When gaseous RuH2(PF3)3⁻ (doublet, anion of: dihydridotris(trifluorophosphine)ruthenium) is calculated with ωB97X-D3(BJ), the Hirshfeld spin population on each trifluorophosphine ligand is 0.10.